Crystal  Symmetry  Theory  Result
MoMn<sub>2</sub>O<sub>4</sub>  Fd-3m, cubic  r2SCAN+U  volume 12.2 Å³ per atom
HfMg<sub>2</sub>O<sub>4</sub>  Fd-3m, cubic  r²SCAN  density 6.07 g/cm³; cohesive energy 6.27 eV/atom